Simulation summary

Task: estimate the r²SCAN+rVV10 result for the (010) surface plane of monoclinic BiTe₂ in C2/m (top layer BiTe₂, then BiTe₂).
Answer: surface energy γ 0.43 J/m2

Q: What does r²SCAN+rVV10 give for the (001) surface of Cu2CdGeTe4 in I-42m (ending in half a plane of Cu over 2 Te)?
A: The surface energy γ is 0.45 J/m2.

Task: estimate the r2SCAN result for the (20-1) surface plane of monoclinic Sc₂WMn₃ in C2/m (top layer a half-occupied layer of W, then Sc).
Answer: surface energy γ 2.16 J/m2

Q: What does r2SCAN give for the (100) surface plane of monoclinic YSe₂ in P2₁/c (top layer a half-occupied layer of Se, then Y)?
A: The surface energy γ is 0.55 J/m2.

Q: What does r2SCAN give for the (100) surface plane of cubic ThMg₂ in Fd-3m (top layer a half-occupied layer of Mg, then Th)?
A: The surface energy γ is 1.11 J/m2.

Task: estimate the r²SCAN+U result for the (11-20) surface plane of trigonal Na₂UF₆ in P-3 (top layer a half-occupied layer of F, then a half-occupied layer of F and F).
Answer: surface energy γ 0.48 J/m2

Task: estimate the r2SCAN result for the (100) surface plane of orthorhombic CoRu in Pmma (top layer CoRu, then CoRu).
Answer: surface energy γ 2.43 J/m2

Task: estimate the r2SCAN result for the (100) surface plane of monoclinic Ag₂NiCr₂S₆ in C2/m (top layer S, then 2 S).
Answer: surface energy γ 0.60 J/m2

Q: What does r2SCAN give for the (001) surface plane of orthorhombic NiPt₃ in Cmmm (top layer a half-occupied layer of NiPt, then 2 Pt)?
A: The surface energy γ is 2.11 J/m2.

Task: estimate the r²SCAN+rVV10 result for the (100) surface plane of tetragonal CuInSe₂ in P-4m2 (top layer a half-occupied layer of InSe, then CuSe).
Answer: surface energy γ 0.62 J/m2

Q: What does r2SCAN give for the (110) surface plane of cubic Ag₂Zn₂F₇ in Fd-3m (top layer a half-occupied layer of F, then a half-occupied layer of AgZn, a half-occupied layer of F and AgZnF₃)?
A: The surface energy γ is 0.52 J/m2.

Q: What does r2SCAN give for the (100) surface of CaGa2O4 in P21/c (ending in half a plane of Ca over O)?
A: The surface energy γ is 1.23 J/m2.

Task: estimate the r2SCAN result for the (110) surface plane of monoclinic SiP₂O₇ (top layer O, then a half-occupied layer of O, O, PO, PO, a half-occupied layer of O and O).
Answer: surface energy γ 0.91 J/m2

Q: What does r2SCAN give for the (110) surface plane of orthorhombic MgHf₂O₅ in Cmcm (top layer 2 O, then O)?
A: The surface energy γ is 1.04 J/m2.

Task: estimate the r2SCAN result for the (101) surface plane of tetragonal Pt₈Al₂₁ in I4₁/a (top layer Al, then PtAl₂).
Answer: surface energy γ 1.45 J/m2

Q: What does r²SCAN+rVV10 give for the (0001) surface plane of hexagonal W₂MoSe₂S₄ in P-6m2 (top layer S, then W, S and Se)?
A: The surface energy γ is 0.13 J/m2.